First-principles data

vdW-DF-cx run on HfIr2Ga in Fmmm finished: density of states within about 0.4 eV of the Fermi level = 0.231 states/eV per atom